AM05 gives tetragonal Sr$_{2}$OPo (space group No. 129) a calculated smallest direct gap of 1.777 eV.
DFT-r2SCAN gives Ba4AsI5 (space group C2/m) a lowest optical phonon at the zone centre (negative if imaginary) of 18.49 cm⁻¹.
DFT-PBEsol gives Au3TaSe2Te2 (space group Cmm2) a bulk modulus of 33 GPa.
DD-RSH-CAM predicts that orthorhombic RbAuS (space group No. 63) (on the lattice of KAuS) has a calculated band gap of 3.67 eV.
DFT-HSE06 gives rhombohedral NaB$_{2}$NbO$_{6}$ (space group No. 148) a calculated smallest direct gap of 5.151 eV.
DFT (LDA) predicts that hexagonal Ti$_{2}$Sn (space group No. 194) (+1.5% biaxial strain in the (0001) plane) has a density of states within about 0.2 eV of the Fermi level of 0.619 states/eV per atom, an energy relative to the unstrained cell of 6.775 meV/atom and a mean in-plane stress, positive in tension of 4.645 GPa.
r²SCAN-L predicts that monoclinic InGa$_{3}$AlP$_{5}$ (space group No. 8) (remark: doubtful) has a mean electron effective mass of 0.40 electron masses.
r²SCAN+SOC predicts that tetragonal Ag$_{9}$Cu (space group No. 123) has a formation energy of 0.03 eV per atom.
OFR2 predicts that β-elemental tin has a density of states within about 0.2 eV of the Fermi level of 0.459 states/eV per atom and a mean Fermi velocity of 12.71 10⁵ m/s.
rVV10 predicts that trigonal Sn$_{2}$GeS$_{5}$Se (space group No. 156) (on the lattice of Sn2PtS5Se) has a lowest optical phonon at the zone centre (negative if imaginary) of 27.07 cm⁻¹.
PET-OMat-S (machine-learned potential) gives Al2Ga3N4P (space group Imm2) a shear modulus (Hill average) of 82.91 GPa, a Young's modulus (Hill average) of 207.8 GPa, a highest zone-centre vibration of the computed cell of 692.8 cm⁻¹, an energy of mixing from Al5N4P and Ga5N4P in the Imm2 structure of 8.403 meV/atom, a Poisson's ratio (Hill average) of 0.253 and a Vickers hardness (empirical estimate) of 12.52 GPa.
DFT-PBEsol predicts that Ta2Ti2Ru (space group I4/mmm) has a volume of 16.2 Å³ per atom.
r²SCAN+rVV10 predicts that ScGaAl3As5 (space group Imm2) has a calculated smallest direct gap of 1.444 eV.
DFT-PBEsol predicts that monoclinic Y$_{3}$GaSe$_{2}$ (space group No. 12) has a volume of 23.6 Å³ per atom.
DFT-r2SCAN gives Cs2SiCl6 (space group Fm-3m) a mean electron effective mass of 0.67 electron masses.
GW (G0W0@HSE06) predicts that monoclinic Sc$_{3}$Al$_{3}$N$_{2}$O$_{6}$ (space group No. 12) has a calculated band gap of 5.05 eV.